Calculated properties

α-cristobalite SiO2(101) with 4.9 single silanols per nm², reaction OH* + AcOH → OAc* + H2O (surface group's replacement), 1.63 nm² cell by HSE06-D3(BJ)//r2SCAN+rVV10 (remark: not checked against measurements) => initial-state adsorption energy ΔE_ads (negative if energetically favourable) -0.95 eV, ΔE_rxn (separated reactants → separated products) -0.05 eV, reaction energy from isolated reactants to adsorbed products (before desorption) -0.47 eV, desorption energy E_des of the gaseous product 0.43 eV
the gas-phase addition Nb((CH3)3CN)(N(CH3)2)3 + CH3OH → Nb((CH3)3CNH)(N(CH3)2)3(CH3O) by ωB97M-V//ωB97X-D3(BJ) (remark: not checked against measurements) => 298 K reaction enthalpy -76.9 kJ/mol, ΔrG(100 °C, 1 bar) -15.2 kJ/mol, ΔrG(200 °C, 1 bar) 1.6 kJ/mol, ΔrG(300 °C, 1 bar) 18.3 kJ/mol, ΔrG(400 °C, 1 bar) 34.9 kJ/mol
hydroxylated α-Al2O3(0001) with a bridging OH density of 15.3 nm⁻², band of the rock of CH3 bonded to Si (mixed with the antisymmetric Si-C stretch of CH3 bonded to Si; the 3rd highest in wavenumber of 3 such; one mode per cell) at the reacting site before the step O-SiMe3* + ZnEt2 → O-ZnEt* + SiMe3Et (earlier: SiMe3(NMe2) binds at O-H and loses NMe2 as HNMe2), lateral cell size 1.4 nm² by PBEsol (remark: such values missed their lab check in r2SCAN+rVV10) => harm. freq. 642 cm-1
gas-phase dissociative ionization e⁻ + Sc(NH2)(OEt)2 → Sc(OEt)2 + NH2⁺ + 2 e⁻ by B2GP-PLYP-D3(BJ)//ωB97X-D3(BJ) (remark: not checked against measurements) => 0 K thermochemical limit for the reaction 15.31 eV
Mo [Im-3m], Ta_Mo-O_i pair, 108-site supercell, pair distance 3.76 Å, no shared host neighbors, O coordinated to 4 Mo by PBEsol on rescaled r2SCAN geometries (remark: not checked against measurements) => Eb (positive if bound) 0.039 eV
reaction Rh(hfac)(CO)2(g) + 5/2 H2(g) → Rh(s) + 2 CF3CHO(g) + 2 CO(g) + CH4(g), hfac: hexafluoroacetylacetonate by RPBE//rev-vdW-DF2 (remark: this method missed its lab check, putting depositions too far uphill) => electronic energy of reaction 0.54 eV, free energy of reaction, ΔGr, at 200 °C and a partial pressure of 1 bar for each gas -0.85 eV, free energy of reaction, ΔGr, at 300 °C and a partial pressure of 1 bar for each gas -1.18 eV, free energy of reaction, ΔGr, at 400 °C and a partial pressure of 1 bar for each gas -1.49 eV
hydroxylated (-111) surface of monoclinic HfO2 with 2.3 terminal and 2.3 bridging OH groups per nm², F atom (bonded to C, and to Hf of the surface) of intact adsorbed CH2F2, θ = 0.76 nm⁻² by HSE06 ΔSCF on r2SCAN+rVV10 geometries (remark: its lab check passed, but had no case like this) => F 1s BE (vs. E_vac of the adsorbate-free surface, one-point calibration to experiment) 692.98 eV
Ru(10-10) at a terrace loading of 1.1 F/nm², etch step *RuO + *F → RuOF(g) (the Ru is an adatom, and takes F from the terrace), lateral cell area of 0.92 nm² by RPBE//r2SCAN+rVV10 (remark: not checked against measurements; its electronic state is in doubt; r2SCAN+rVV10's magnetism here may be an artefact; the product is barely a minimum) => surface reaction energy before product desorption 0.44 eV